Simulation summary

A sheet of Pb2CdI6 (P-31m) (2 layers) was studied in PBEsol+D3(BJ), where its ionization potential equals 6.29 eV. Within HISS, the (100) surface of SrMoNiP2 (I-4m2) (3.9 Å film) is found to have an ionization potential of 4.47 eV.